1. Cs<sub>3</sub>IrF<sub>6</sub> (cesium iridium fluoride) (C2/m), (010) surface, 9.6 Å film: PBEsol electron affinity (EA) 1.7 eV
2. (010) Sc<sub>6</sub>Sb<sub>3</sub>AsSe<sub>2</sub> surface (C2/m), 11.8 Å film: PET-OMat-S (machine-learned potential) γ<sub>surf</sub> 0.8 J m-2
3. V<sub>11</sub>Ru intermetallic (Immm), (001) surface, 12.5 Å film: PBEsol theoretical VBM–CBM gap 0.0 eV
4. ZnSnO<sub>3</sub> (zinc metastannate) (R32), neutral interstitial copper, 40-atom cell, from the pure elements: HSE06 (remark: doubtful: it includes the strain energy of another functional's geometry) E<sub>f</sub> 3.5 eV
5. NbMo<sub>2</sub>ReTe<sub>8</sub> (niobium molybdenum rhenium telluride) (Pmm2): DD-RSH-CAM theoretical largest energy gap near the Fermi level 0.942 eV, theoretical gap between the highest occupied and lowest unoccupied levels 0.942 eV
6. Pb<sub>5</sub>S<sub>2</sub>I<sub>6</sub> (C2/m), atomically thin sheet, 2 layers: rVV10 electron affinity (EA) 4.1 eV
7. WMoGe<sub>4</sub> (tungsten molybdenum germanide) (Cmmm): PBEsol density of electronic states g(E) within roughly 0.2 eV on either side of the Fermi level 0.264 states/eV per atom
8. Mg<sub>2</sub>FeCo<sub>3</sub> intermetallic (R-3m), neutral cobalt-on-iron antisite defect, 24-atom cell: PBEsol+SOC density of electronic states g(E) within roughly 0.4 eV on either side of the Fermi level 1.087 states/eV per atom, total spin magnetic moment of the cell 24.89 μ_B, maximum site-projected spin moment 2.425 μ_B, highest atom-resolved orbital moment m<sub>L</sub> in absolute value 0.091 μ_B
9. YTi<sub>2</sub>Rh<sub>2</sub> intermetallic (I4/mmm), neutral titanium-on-rhodium antisite defect, 25-atom cell: r²SCAN density of electronic states g(E) within roughly 0.4 eV on either side of the Fermi level 0.906 states/eV per atom
10. Hf<sub>2</sub>Ti<sub>2</sub>Al<sub>3</sub> intermetallic (Cmmm), neutral aluminum-on-hafnium antisite defect, 28-atom cell: HSE12s density of electronic states g(E) within roughly 0.4 eV on either side of the Fermi level 0.481 states/eV per atom
11. Li2PdTeO6 (R3): r2SCANh theoretical largest energy gap near the Fermi level 3.349 eV, theoretical gap between the highest occupied and lowest unoccupied levels 3.349 eV
12. Ca3Ni4Si4N3 (I4/mmm), Al substituting for Si (site 1 of 2), 25% Al: r²SCAN a-axis length 3.623 angstrom, lattice constant c 30.05 angstrom, average distance from the dopant site to its nearest neighbor 1.794 angstrom, atomic volume change ΔΩ/Ω<sub>0</sub> 2.092 %
13. Al<sub>3</sub>ZnMg<sub>2</sub>Sb<sub>3</sub>Te<sub>3</sub> (Cm): HSE06 (remark: doubtful) effective mass of electrons 0.12 m0
14. Ti4FeRu3Al8 (P-43m): PBEsol directionally averaged hole effective mass (harmonic mean) 0.879 m0, mixing energy relative to TiRuAl<sub>2</sub> and TiFeAl<sub>2</sub> in the F-43m structure 1.683 meV/atom
15. Ag<sub>3</sub>InSn<sub>2</sub> intermetallic (Cmcm), (010) surface, 12.8 Å film: r²SCAN E<sub>vac</sub> − E<sub>F</sub> 4.3 eV
16. Mg<sub>2</sub>Ga intermetallic (R32), (10-10) surface, 6.2 Å film: HSE12 density of electronic states g(E) within roughly 0.2 eV on either side of the Fermi level 0.330 states/eV per atom
17. delafossite AgInO2 (R-3m), Rh substituting for Ag, 1 in 7: WC theoretical gap between the highest occupied and lowest unoccupied levels 0.000 eV
18. La<sub>2</sub>AuGe (lanthanum gold germanide) (Fm-3m), (110) surface, 7.9 Å film: HISS+SOC density of electronic states g(E) within roughly 0.2 eV on either side of the Fermi level 0.648 states/eV per atom
19. RuNi<sub>4</sub>Si<sub>10</sub> (ruthenium nickel silicide) (C2/m), platinum on the nickel site (site 2 of 2), 1 in 12: PBEsol+DMFT max. long-lived d moment (PM state) 0.040 μ_B, largest instantaneous d-electron local moment 1.343 μ_B
20. SrCaTe4 (P4/nbm): HSE06 theoretical minimum direct band gap 1.706 eV
21. In<sub>2</sub>Al<sub>3</sub>P<sub>5</sub> (indium aluminum phosphide) (Cm), gallium on the aluminum site (site 2 of 3), 1 in 9: HSE06 (remark: doubtful: it includes the strain energy of another functional's geometry) substitutional energy 0.5 eV
22. Al<sub>5</sub>In<sub>2</sub>As<sub>6</sub>Sb (Cm), neutral aluminum-on-arsenic antisite defect (site 1 of 6), 42-atom cell, from the pure elements: r²SCAN E<sub>f</sub> 3.7 eV
23. Mg<sub>7</sub>Sn intermetallic (I4/mmm): HSEsol density of electronic states g(E) within roughly 0.4 eV on either side of the Fermi level 0.337 states/eV per atom
24. TaNb<sub>2</sub>Al intermetallic (P4/mmm), (110) surface, 11.9 Å film: r²SCAN E<sub>vac</sub> − E<sub>F</sub> 4.8 eV